Relaxed structures from a DFT study of the reaction Ge2H6(g) + Cl* → GeH3* + GeH3Cl(g) (exchange with a surface group; the two bonds swap partners) at a surface Ge atom on Cl-covered Ge(001)-2×1

They can include metastable forms and reference structures, such as a clean host or a free molecule. Learned potentials proposed many of the starting structures, and made any amorphous part.

A slab (Cl16Ge114H38), relaxed in r2SCAN+rVV10 with the first 64 atoms held:
168
Lattice="16.001 0 0 0 16.001 0 0 0 27.5" pbc="T T F"
H 2 0.829 6
H 6 0.829 6
H 10.001 0.829 6
H 14.001 0.829 6
H 2 3.171 6
H 6 3.171 6
H 10.001 3.171 6
H 14.001 3.171 6
H 2 4.829 6
H 6 4.829 6
H 10.001 4.829 6
H 14.001 4.829 6
H 2 7.171 6
H 6 7.171 6
H 10.001 7.171 6
H 14.001 7.171 6
H 2 8.83 6
H 6 8.83 6
H 10.001 8.83 6
H 14.001 8.83 6
H 2 11.172 6
H 6 11.172 6
H 10.001 11.172 6
H 14.001 11.172 6
H 2 12.83 6
H 6 12.83 6
H 10.001 12.83 6
H 14.001 12.83 6
H 2 15.172 6
H 6 15.172 6
H 10.001 15.172 6
H 14.001 15.172 6
Ge 2 2 7
Ge 6 2 7
Ge 10.001 2 7
Ge 14.001 2 7
Ge 2 6 7
Ge 6 6 7
Ge 10.001 6 7
Ge 14.001 6 7
Ge 2 10.001 7
Ge 6 10.001 7
Ge 10.001 10.001 7
Ge 14.001 10.001 7
Ge 2 14.001 7
Ge 6 14.001 7
Ge 10.001 14.001 7
Ge 14.001 14.001 7
Ge 0 2 8.414
Ge 4 2 8.414
Ge 8.001 2 8.414
Ge 12.001 2 8.414
Ge 0 6 8.414
Ge 4 6 8.414
Ge 8.001 6 8.414
Ge 12.001 6 8.414
Ge 0 10.001 8.414
Ge 4 10.001 8.414
Ge 8.001 10.001 8.414
Ge 12.001 10.001 8.414
Ge 0 14.001 8.414
Ge 4 14.001 8.414
Ge 8.001 14.001 8.414
Ge 12.001 14.001 8.414
Ge 4.027 0 9.823
Ge 7.973 0 9.823
Ge 12.029 0 9.823
Ge 15.974 0 9.824
Ge 4.026 4 9.822
Ge 7.973 4.001 9.823
Ge 12.029 4 9.822
Ge 15.973 4.001 9.823
Ge 4.027 8 9.822
Ge 7.973 8.001 9.823
Ge 12.028 8.001 9.823
Ge 15.973 8.001 9.823
Ge 4.026 12.001 9.822
Ge 7.973 12.001 9.823
Ge 12.029 12 9.823
Ge 15.973 12.001 9.823
Ge 2 -0.001 11.161
Ge 10.001 0.001 11.159
Ge 2 4 11.161
Ge 10.002 3.999 11.158
Ge 2 8.001 11.161
Ge 10.001 8.001 11.16
Ge 2 12.001 11.161
Ge 10.001 12.001 11.159
Ge 5.999 0 11.309
Ge 14.001 -0.001 11.311
Ge 5.999 3.999 11.308
Ge 14.001 4.001 11.311
Ge 5.999 8.001 11.308
Ge 14 8.001 11.311
Ge 5.999 12.001 11.308
Ge 14 12 11.311
Ge 2 2 12.537
Ge 10.001 2 12.536
Ge 2 6.001 12.537
Ge 10.004 5.999 12.533
Ge 1.999 10.001 12.537
Ge 10.001 10.002 12.536
Ge 2.001 14 12.538
Ge 10.002 14.002 12.534
Ge 5.999 2 12.766
Ge 14.001 2 12.767
Ge 5.997 5.999 12.763
Ge 14 6.001 12.768
Ge 5.997 10.001 12.764
Ge 14 10.001 12.77
Ge 5.998 14.001 12.765
Ge 14.001 14 12.768
Ge 0.089 2 14.08
Ge 3.911 2 14.081
Ge 8.089 2 14.079
Ge 11.911 2 14.081
Ge 0.089 6 14.081
Ge 3.91 6 14.081
Ge 8.089 5.995 14.069
Ge 11.91 6.001 14.083
Ge 0.09 10.001 14.082
Ge 3.91 10.001 14.08
Ge 8.087 10.002 14.074
Ge 11.909 10.001 14.084
Ge 0.09 13.998 14.082
Ge 3.911 14 14.082
Ge 8.09 14.003 14.073
Ge 11.91 14.001 14.081
Ge 0.74 -0.001 15.336
Ge 3.261 0 15.337
Ge 8.738 -0.001 15.334
Ge 11.26 0 15.336
Ge 0.739 3.999 15.337
Ge 3.261 4 15.336
Ge 8.738 4.001 15.334
Ge 11.259 4 15.336
Ge 0.74 7.999 15.337
Ge 3.262 8.001 15.337
Ge 8.734 7.996 15.319
Ge 11.254 8.001 15.339
Ge 0.741 11.999 15.34
Ge 3.265 11.999 15.341
Ge 8.735 12.003 15.327
Ge 11.256 12.002 15.339
Cl 7.967 7.979 17.328
Cl 7.97 12.029 17.338
Cl 0.001 0 17.355
Cl 7.998 -0.001 17.353
Cl 11.996 -0.001 17.357
Cl 0.001 4.001 17.357
Cl 3.996 4.003 17.357
Cl 7.998 4.005 17.353
Cl 11.995 4.001 17.356
Cl 4.003 8.009 17.356
Cl 11.965 8.004 17.369
Cl 15.998 8 17.355
Cl 0.003 11.999 17.36
Cl 4.012 11.989 17.358
Cl 11.985 12.003 17.362
Cl 3.999 15.999 17.357
H 6.129 9.746 19.138
H 9.913 10.217 19.254
H 9.277 8.099 20.37
Ge 9.149 9.617 20.427
Ge 6.838 10.269 20.383
H 6.716 11.79 20.399
H 6.123 9.719 21.613
H 9.785 10.106 21.726

A slab (Cl15Ge113H35), relaxed in r2SCAN+rVV10 with the first 64 atoms held:
163
Lattice="16.001 0 0 0 16.001 0 0 0 27.5" pbc="T T F"
H 2 0.829 6
H 6 0.829 6
H 10.001 0.829 6
H 14.001 0.829 6
H 2 3.171 6
H 6 3.171 6
H 10.001 3.171 6
H 14.001 3.171 6
H 2 4.829 6
H 6 4.829 6
H 10.001 4.829 6
H 14.001 4.829 6
H 2 7.171 6
H 6 7.171 6
H 10.001 7.171 6
H 14.001 7.171 6
H 2 8.83 6
H 6 8.83 6
H 10.001 8.83 6
H 14.001 8.83 6
H 2 11.172 6
H 6 11.172 6
H 10.001 11.172 6
H 14.001 11.172 6
H 2 12.83 6
H 6 12.83 6
H 10.001 12.83 6
H 14.001 12.83 6
H 2 15.172 6
H 6 15.172 6
H 10.001 15.172 6
H 14.001 15.172 6
Ge 2 2 7
Ge 6 2 7
Ge 10.001 2 7
Ge 14.001 2 7
Ge 2 6 7
Ge 6 6 7
Ge 10.001 6 7
Ge 14.001 6 7
Ge 2 10.001 7
Ge 6 10.001 7
Ge 10.001 10.001 7
Ge 14.001 10.001 7
Ge 2 14.001 7
Ge 6 14.001 7
Ge 10.001 14.001 7
Ge 14.001 14.001 7
Ge 0 2 8.414
Ge 4 2 8.414
Ge 8.001 2 8.414
Ge 12.001 2 8.414
Ge 0 6 8.414
Ge 4 6 8.414
Ge 8.001 6 8.414
Ge 12.001 6 8.414
Ge 0 10.001 8.414
Ge 4 10.001 8.414
Ge 8.001 10.001 8.414
Ge 12.001 10.001 8.414
Ge 0 14.001 8.414
Ge 4 14.001 8.414
Ge 8.001 14.001 8.414
Ge 12.001 14.001 8.414
Ge 4.026 0 9.822
Ge 7.973 0 9.822
Ge 12.029 0 9.822
Ge 15.973 0 9.823
Ge 4.031 4.002 9.825
Ge 7.973 4 9.822
Ge 12.028 4 9.822
Ge 15.975 4 9.822
Ge 4.029 8.001 9.823
Ge 7.973 8.001 9.823
Ge 12.026 8.001 9.821
Ge 15.973 8.001 9.822
Ge 4.032 11.999 9.826
Ge 7.972 12.001 9.823
Ge 12.024 12 9.824
Ge 15.973 12.001 9.822
Ge 2 0.001 11.16
Ge 10.001 0 11.158
Ge 2.001 4.001 11.159
Ge 10 4 11.158
Ge 2 8.001 11.158
Ge 10 8.002 11.159
Ge 2 12.002 11.158
Ge 9.995 11.998 11.163
Ge 5.998 0 11.307
Ge 14 0.001 11.31
Ge 6.005 4.007 11.316
Ge 14 3.999 11.307
Ge 6 8.001 11.311
Ge 13.999 8 11.306
Ge 6.006 11.994 11.318
Ge 13.999 12.002 11.307
Ge 2 2.001 12.535
Ge 10.002 1.999 12.532
Ge 2.001 6.001 12.535
Ge 10.001 6 12.529
Ge 1.997 10.002 12.533
Ge 9.991 9.998 12.539
Ge 1.999 14.002 12.536
Ge 10.001 14.002 12.533
Ge 5.999 2 12.762
Ge 13.998 2.001 12.766
Ge 6.015 6.009 12.777
Ge 13.997 5.999 12.76
Ge 6.017 9.992 12.781
Ge 13.996 10.001 12.759
Ge 5.999 14.001 12.764
Ge 13.999 14.001 12.765
Ge 0.088 2 14.077
Ge 3.911 2.001 14.079
Ge 8.089 1.998 14.07
Ge 11.909 2.003 14.081
Ge 0.085 5.998 14.073
Ge 3.915 6.003 14.078
Ge 8.111 6.05 14.088
Ge 11.909 6.005 14.071
Ge 8.104 9.949 14.112
Ge 0.083 10.003 14.074
Ge 3.911 10.001 14.073
Ge 11.906 9.998 14.068
Ge 0.088 14 14.078
Ge 3.91 14 14.079
Ge 8.089 14.001 14.075
Ge 11.91 14 14.079
Ge 0.738 0 15.333
Ge 3.259 0 15.332
Ge 8.74 0 15.332
Ge 11.261 0.001 15.333
Ge 0.737 4.001 15.332
Ge 3.259 4.003 15.332
Ge 8.727 4.013 15.302
Ge 11.249 4.007 15.327
Ge 0.725 8 15.327
Ge 3.244 8.004 15.322
Ge 11.225 8.003 15.307
Ge 0.736 12 15.333
Ge 3.258 11.999 15.333
Ge 8.733 11.989 15.315
Ge 11.257 11.997 15.327
Ge 8.718 7.99 15.466
Cl 7.959 4.011 17.322
Cl 12.053 8.022 17.309
Cl 7.99 12.017 17.342
Cl 3.998 -0.001 17.353
Cl 8.001 0.004 17.352
Cl 11.997 0.003 17.354
Cl 15.999 0.002 17.353
Cl 3.994 4.015 17.356
Cl 11.961 4.02 17.36
Cl 15.996 4.002 17.352
Cl 0.007 8 17.354
Cl 3.946 8.025 17.362
Cl 0.001 11.999 17.355
Cl 3.996 11.991 17.355
Cl 11.981 11.995 17.355
Ge 8.211 7.829 17.841
H 6.758 7.417 17.997
H 9.159 6.766 18.368
H 8.493 9.187 18.456
